Simulation summary

crystal & symmetry & theory & result \\
\hline
ZnMn2GeO6 & R3 & r2SCAN+U & E_form -1.9 eV atom⁻¹ \\
C6H8N4O2 & P21/c & r2SCAN+rVV10 & electron DOS effective mass 8.3 m_e; conduction band effective density of states Nc at room temperature 6e+20 per cm³; energy distance from the lowest conduction band to the next 0.00 eV; mh* 2.4 m_e; density-of-states mass md* for holes 3.7 m_e; effective density of states in the valence band at room temperature 1.8e+20 per cm³ \\